First-principles data

PBEsol predicts that Ni substituting for B in calcite-type ScBO3 in R-3c (1 in 8) has a lattice constant a of 4.816 Å, a lattice constant c of 15.22 Å, a mean distance from the doped site to its 3 nearest neighbours of 1.738 Å and a change in volume per atom of 2.184 %.
r2SCAN predicts that a sheet of BiSb3O2S4 (remark: doubtful) has an ionization potential of 5.67 eV.
PBEsol gives a neutral oxygen vacancy (site 6 of 6) in zinc indium oxide (Zn3In2O6) in #160 (33 atoms per supercell) a mean outward shift of the defect site's first shell of neighbours of -0.071 Å and a largest shift of a host atom of 0.286 Å.
PBEsol predicts that Al4GaP3Sb2(11-20) surface in #160 (4.1 Å slab) has a mean distance to the nearest neighbour of 2.395 Å, a distance between the film's outermost nuclei of 3.083 Å and a shortest distance between two atoms of 2.287 Å.
PBEsol predicts that a substitutional zirconium impurity at the tantalum site (site 2 of 2) in tantalum vanadium carbide (Ta4VC5) in #166 (sublattice concentration 1/16) has a lattice constant a of 3.116 Å, a lattice constant c of 37.82 Å, a mean distance from the doped site to its 6 nearest neighbours of 2.261 Å and a change in volume per atom of 0.676 %.
PBE+D3 gives a neutral In vacancy in InGaSe2 in R3m (28-atom cell) (remark: doubtful: the moment doesn't fit the electron count, so bands are partly filled on this k-mesh) a net spin moment of the cell of 0.551 μB and a largest spin moment on one atom of 0.147 μB.
PBE+D4 gives the (110) surface of CuPN2 in I-42d (4.6 Å film) (remark: doubtful: it includes the strain energy of another functional's geometry) a surface energy of 1.92 J/m².
LDA gives anti-CdI2-type Ti2O(10-10) surface (10.3 Å slab) (remark: doubtful: it includes the strain energy of another functional's geometry) a surface energy of 2.98 J/m².
LDA predicts that a substitutional germanium impurity at the antimony site (next to 3 Ga and 1 In) in Ga2InPSb2 in #156 (sublattice concentration 1/8) has a density of states within about 0.4 eV of the Fermi level of 0.151 states/eV per atom.
r2SCAN predicts that hafnium zirconium nitride (HfZr5N6) in #12 has a density of states within about 0.4 eV of the Fermi level of 0.306 states/eV per atom.
PET-OMat-S+D3(BJ) (machine-learned potential) gives a sheet of MoSeTe in #8 (2 layers thick) a cleavage energy of 0.57 J/m².
r2SCAN predicts that a substitutional tellurium impurity at the arsenic site (next to 1 Sn and 3 Zn) in zinc tin arsenide (ZnSnAs2) in #160 (sublattice concentration 1/14) has a lattice constant a of 4.199 Å, a lattice constant c of 20.42 Å, a mean distance from the doped site to its 4 nearest neighbours of 2.729 Å and a change in volume per atom of 2.621 %.
PBEsol predicts that GaIn2PAs2 in #156 has a volume of 25.4 Å³ per atom.
MACE-MPA-0 (machine-learned potential) predicts that O substituting for N (next to 2 In and 4 Sc) in ScInN2 in P4/mmm (1 in 16) has a substitution energy of -3.16 eV.
PBEsol gives potassium thallium chloride (KTlCl2) in #164 a lattice constant a of 4.321 Å, a lattice constant c of 7.641 Å, a density of 4.225 g/cm³, a mean distance to the nearest neighbour of 3.126 Å and a shortest distance between two atoms of 3.110 Å.
BLYP predicts that SnSi3CGe3(010) surface in #8 (7.6 Å slab) has a work function of 3.64 eV.